DFT-r2SCAN gives orthorhombic Ge2Si2TiV (110) (space group F222) (4.1 Å film) a surface energy of 1.26 J/m².
DFT-PBEsol predicts that lead incorporated on the aluminum sublattice (Pb_Al) (6-fold site) in monoclinic Al4O8Sn (space group C2/m) (8.33% Pb) has a lattice constant a of 11.92 Å, a lattice constant b of 3.062 Å, a lattice constant c of 9.470 Å, a mean distance from the doped site to its 6 nearest neighbours of 2.278 Å and a change in volume per atom of 4.982 %.
PET-OMat-S (machine-learned potential) predicts that cubic BrNbSe (space group F-43m) has a volume of 24.9 Å³ per atom.
DFT-PBE gives carbon incorporated on the nitrogen sublattice (C_N) (site 2 of 4) in triclinic Ge2N4O2SiTi (space group P1) (12.5% C) a net spin moment of the cell of 1 μB and a largest spin moment on one atom of 0.241 μB.
DFT-PBE gives a neutral vacancy on the magnesium sublattice (V_Mg) (site 1 of 7) in orthorhombic BiMg14Si (space group Amm2) (32-atom cell, from the pure elements) (remark: doubtful) a formation energy of 0.81 eV.
MS2 predicts that rhombohedral Al3Ge3H3PbSr2 (space group R3) has a hole mass (harmonic mean over directions) of 0.591 m_e.
r²SCAN+D3(BJ) predicts that monoclinic SSe3W2 (space group C2/m) (remark: doubtful) has a mean electron effective mass of 0.50 electron masses.
DFT-r2SCAN predicts that iron incorporated on the aluminum sublattice (Fe_Al) (7-fold site) in trigonal Al2AsEuGa (space group P3m1) (1 in 12) (remark: doubtful) has a density of states within about 0.4 eV of the Fermi level of 0.705 states/eV per atom and a spin polarisation near the Fermi level of 50.39 %.
DFT-PBE gives the (001) surface of TaNb2C3 (space group Immm) (9.5 Å film) a work function of 3.77 eV.
DFT-PBE gives orthorhombic CrO4Ti (space group Cmmm) a calculated band gap of 0.00 eV.
PBE0@PBE gives a 2D slab of 2H-S2Sn (space group P-3m1) (4 layers) a calculated band gap of 2.89 eV. As measured, S2Sn (P-3m1) has a band gap of 2.27 eV (monolayer).
PBE0@PBE gives cubic Al4PSb3 (space group P-43m) a calculated band gap of 2.11 eV.
DFT-PBE predicts that rhombohedral In5P3Sb2 (space group R3m) has a calculated band gap of 0.00 eV.
DFT-PBE predicts that rhombohedral Al3GaSb4 (11-20) (space group R3m) (8.8 Å film) has a surface energy of 0.51 J/m².
LAK predicts that tetragonal HfSe4Zr (100) (space group I-4m2) (5.3 Å film) (remark: doubtful: it includes the strain energy of another functional's geometry) has a surface energy of 0.15 J/m².
PET-OMAD-S (machine-learned potential) gives tetragonal MgSe2Sr (space group P4/mmm) (remark: doubtful: the cell and its end members may not have kept one structure) an energy of mixing from MgSe and SrSe in the Fm-3m structure of 143.5 meV/atom.
DFT-PBE gives antimony incorporated on the silicon sublattice (Sb_Si) (next to 2 Ge, 3 Si and 5 W) in monoclinic Ge2Si4W3 (space group C2/m) (1 in 12) a density of states within about 0.4 eV of the Fermi level of 0.212 states/eV per atom.
DFT-r2SCAN predicts that a 2D slab of Hf4S4SeTe3 has an ionization potential of 5.12 eV.
DFT-HSE06 gives a 2D slab of HfSSe an ionization potential of 6.36 eV.
vdW-DF-C09 gives ε-Ag3Sn (100) (9.5 Å film) (remark: doubtful: it includes the strain energy of another functional's geometry) a surface energy of 1.03 J/m².
optB86b-vdW gives hafnium incorporated on the zirconium sublattice (Hf_Zr) in cubic Laves phase V2Zr (1 in 8) a density of states within about 0.4 eV of the Fermi level of 1.847 states/eV per atom.
MACE-MPA-0 (machine-learned potential) gives 3C-Ag a shear modulus (Hill average) of 26.23 GPa, a Young's modulus (Hill average) of 71.14 GPa, an elastic constant C11 of 100.3 GPa, an elastic constant C12 of 73.51 GPa, an elastic constant C44 of 40.98 GPa and a Poisson's ratio (Hill average) of 0.356. In the lab, Ag (Fm-3m) shows a shear modulus of 29 GPa (fcc), a Young's modulus of 75 GPa (293 K), a C11 of 124 GPa (single crystal, 300 K), a C12 of 93 GPa (single crystal, 300 K), a C44 of 44.3 GPa (single crystal, 293 K, ultrasonic) and a Poisson's ratio of 0.37 (fcc, annealed).
DFT-PBEsol gives In substituting for Sn (site 3 of 4) in Au3Cu5Sn8 (space group P2/m) (1 in 16) a substitution energy of -0.01 eV.
DFT-PBEsol predicts that perovskite BaS3Zr (001) (space group Pnma) (13.9 Å film) has an ionization potential of 5.74 eV.